DFT results

compound; case; functional; remark; WF of the uncoated surface [eV]
bare Al(111); ordered monolayer of the phosphonic acid C10H6F17O3P (R-PO(OH)2 → RPO3H* + ½ H2, R = 1H,1H,2H,2H-perfluorodecyl), 2.9 molecules per nm², 1 per cell; r2SCAN+rVV10 on rev-vdW-DF2 geometries; not checked against measurements; 4.13